Compound, System, Theory, Remark, Result
isolated V adatom on Ni(111), -, transition-state theory on RPBE, "the same calculation in r2SCAN+rVV10 missed its lab check on barriers; functionals disagree on its spin; only a scale, as the barrier is under 3 kT", "rate constant k_hop(100 °C) per path, easiest direction 2.3e+11 s⁻¹; rate constant k_hop(250 °C) per path, easiest direction 4.7e+11 s⁻¹; rate constant k_hop(400 °C) per path, easiest direction 6.8e+11 s⁻¹"
isolated Si adatom on W(100), -, transition-state theory on RPBE with r2SCAN+rVV10's prefactor, the same calculation in r2SCAN+rVV10 missed its lab check on barriers, "rate constant k_hop(25 °C) per path, easiest direction 6.3e-20 s⁻¹; rate constant k_hop(100 °C) per path, easiest direction 1.8e-13 s⁻¹; rate constant k_hop(250 °C) per path, easiest direction 4.4e-06 s⁻¹; rate constant k_hop(400 °C) per path, easiest direction 0.054 s⁻¹"
fluorinated (-111) facet of m-HfO2 (θ_F = 18.3 nm⁻²), "surface F atom (bonded to 2 Hf; 0.3 Å below the adsorbate-free surface's top heavy atom; one of 2 alike) beside intact adsorbed TaCl5, 0.76 nm⁻² coverage", r2SCAN+rVV10, "the surface is metastable, as it has a lower form; partly dissociated, with a bond stretched by over 18%; a bond of the surface opens", smallest bonded F–Hf distance 1.98 Å; largest bonded F–Hf distance 2.40 Å
c-BN, "Cr at the B position, total magnetic moment 3 μB for q = 0 and 4 μB for q = -1", r²SCAN, this method missed its lab check, (−/0) thermodynamic transition level above the valence band edge 3.90 eV; (−/0) thermodynamic transition level below the conduction band edge 1.10 eV